Computed values

compound & symmetry & case & theory & remark & result & experiment \\
\hline
CuSeO₄ (copper selenate) & No. 2 & - & r²SCAN+U+rVV10, with HSE06's ε∞ & - & maximum phonon frequency ω_max at Γ (with NAC) 945 1/cm & - \\
LaPdH₃ & No. 221 & - & r2SCAN & - & mean atomic volume 11 Å³ per atom & - \\
Ti₅W₄O₁₂(PO₄)₇ & No. 1 & - & r²SCAN+U & - & mean atomic volume 14 Å³ per atom & - \\
Lu3MgAs3Te & P4/nmm & - & r²SCAN+rVV10 & - & D_calc 7.95 g/cc; energy relative to competing phases 32 meV/atom; atomisation energy per atom 4.91 eV atom⁻¹; DOS at EF 0.07 per eV per atom & - \\
CaVSi₂O₆ & No. 15 & - & r²SCAN+U & - & E_form -3.1 eV atom⁻¹ & - \\
CrNiB₃(010) slab & No. 63 & - & r2SCAN & - & work function φ 5.0 eV & - \\
Ti₂Au₂C(0001) slab & No. 164 & slab: large & the study of adsorption in BEEF-vdW (on RPBE's structures) & - & BEEF-vdW error estimate for E_ads(F) 0.21 eV & - \\
ordered InSb₀.₅P₀.₅ & No. 122 & hydrogen interstitial & the study of a defect (r²SCAN, against HSE06's band edges) & - & formation energy of the defect with the Fermi level at mid-gap, under growth conditions that favour it 1.33 eV & - \\
Ni₅OF₈(102̄) slab & No. 2 & slab: large & the study of adsorption in HSE06+D4 (starting from r²SCAN's structures) & - & CO adsorption energy (HSE06+D4) -0.99 eV & - \\
cubic K₂Sn₂O₃ & - & - & r²SCAN+rVV10 & - & D_calc 4.26 g/cc; atomisation energy per atom 4.11 eV atom⁻¹ & K2Sn2O3 (rhombohedral, R-3m): density 3.98 g/cm³ \\
K5ErMo4O16 & C2/c & neutral O vacancy, O-rich & r2SCAN & - & defect formation enthalpy ΔHf 4.7 eV & - \\
rocksalt hafnium monoxide & - & - & r2SCAN & - & calculated bandgap 0.0 eV & - \\
ordered In₀.₇₅Al₀.₂₅Sb & No. 215 & hydrogen interstitial & r²SCAN+rVV10, against HSE06's band edges & - & trap depth of the deepest defect level, relative to the nearest band edge 0.39 eV; donor level below the CBM 0.45 eV; acceptor level above the VBM 0.39 eV; E_f(H_i⁺, EF = E_VBM) 1.46 eV & - \\
BeMoN2 & P63mc & (20-21) surface & r2SCAN & may be polar & E_surf 2.5 J m-2 & - \\
GeNb2S4 & Pmma & - & r²SCAN+rVV10 & - & mean atomic volume 19 Å³ per atom & - \\
Hf₂CuZnGe₂ & No. 26 & - & r2SCAN & - & shear modulus μ 73 GPa; E 187 GPa & - \\
Rh4HgZnTe2 & P4mm & - & r2SCAN & - & D_calc 9.45 g/cc; energy relative to competing phases 81 meV/atom; atomisation energy per atom 3.77 eV atom⁻¹; DOS at EF 0.23 per eV per atom & - \\
CdIn₂SnAs₄ & No. 121 & - & r²SCAN+rVV10 & - & magnetization M 0.0 μB/atom & - \\
Mg₆GeSe₈ & No. 225 & silver interstitial & r²SCAN+rVV10 & - & volume occupied by a single inserted Ag atom 4.2 Å³; ΔM_tot of the cell on adding one Ag atom 0.00 μ_B & - \\
MgIn₉ & No. 123 & - & r²SCAN+rVV10 & - & E_form 0.0 eV atom⁻¹ & - \\
K₄Li₂CaSiAs₄ & No. 121 & arsenic vacancy & the study of a defect in DD-RSH-CAM (with r²SCAN's lattice and size correction) & - & EC − ED (DD-RSH-CAM) 0.55 eV; depth of the deepest CTL from the closest band edge (DD-RSH-CAM functional) 0.67 eV & - \\
Cu2MgI4 & P-3m1 & - & HSE06 & - & calculated min. direct gap 3.26 eV; calculated Eg^SOC 2.79 eV & - \\
Sc2BC2 & I4/mmm & - & r2SCAN & - & E_form -0.7 eV atom⁻¹ & - \\
W₂Te₂SeS & No. 4 & - & r²SCAN+rVV10 & - & magnetization M 0.0 μB/atom & - \\